Computed values

- double perovskite Lu2CoMnO6: r²SCAN+U density 8.72 g/cm^3, energy above the convex hull of competing phases -15 meV atom⁻¹
- K2LiCuSe2 [P-4m2]: r2SCAN density 3.63 g/cm^3, energy above the convex hull of competing phases 33 meV atom⁻¹, E_coh per atom 3.12 eV atom⁻¹
- KNa2BP2 [I4/mmm]: r²SCAN+rVV10 density 1.73 g/cm^3, energy above the convex hull of competing phases 35 meV atom⁻¹, E_coh per atom 3.23 eV atom⁻¹
- Ta3Mn2SiC [Fd-3m]: r2SCAN density 12.34 g/cm^3, energy above the convex hull of competing phases 32 meV atom⁻¹, E_coh per atom 6.60 eV atom⁻¹, density of states at the Fermi level 0.39 per eV per atom
- Pr2NiO3F2 [Cccm]: r²SCAN+U density 6.81 g/cm^3, energy above the convex hull of competing phases 111 meV atom⁻¹
- mercuric bromoiodide (HgIBr) [Pnma]: r²SCAN+D4 density 6.17 g/cm^3
- iron trigallide (FeGa3) [P42/mnm]: r2SCAN density 7.08 g/cm^3, energy above the convex hull of competing phases -19 meV atom⁻¹, E_coh per atom 3.40 eV atom⁻¹
- romarchite (tin(II) oxide): r²SCAN+rVV10 density 6.52 g/cm^3, E_coh per atom 4.58 eV atom⁻¹, density of states at the Fermi level 0.018 per eV per atom [experiment: density 6.5 g/cm³, cohesive energy 837.1 kJ/mol (standard enthalpy of atomisation at 298 K)]